Simulation summary

| compound | symmetry | system | theory | remark | result |
|---|---|---|---|---|---|
| IrIn3 | #63 | Vac_Ir (q = 0) defect, supercell of 24 atoms, under indium-rich conditions | TM | doubtful: it includes the strain energy of another functional's geometry | formation enthalpy 0.4 eV |
| LaRuSn | #12 | Ru_i (q = 0) defect, 36-atom host supercell | r²SCAN+SOC | - | DOS near E_F (about ±0.4 eV) 0.542 states/eV per atom |
| Ti6CuAl5 | #65 | Nb_Ti defect (next to 6 Al, 2 Cu and 4 Ti), substitution level 1/18 | DFT-LDA | - | DOS near E_F (about ±0.4 eV) 0.904 states/eV per atom |
| AuAgIn4 | #123 | (101) slab, film thickness 15.1 Å | r²SCAN | - | work function 4.1 eV |
| Nb3Ru | #71 | - | r²SCAN+SOC | - | DOS near E_F (about ±0.2 eV) 0.583 states/eV per atom; ⟨v_F⟩ 5.516 10⁵ m/s |
| PtAu5Sn6Sb6 | #1 | dopant pair: middle | HSE | doubtful | DOS near E_F (about ±0.4 eV) 0.417 states/eV per atom |
| TaNbAs2 | #7 | - | PBEsol+DMFT | doubtful: differences from other cells or methods may come from unequal k-meshes, smearings or other settings | m*/m_band 1.048 |
| NbMnIrAl | #216 | (110) slab, film thickness 4.3 Å | PBEsol+SOC | - | work function 4.5 eV |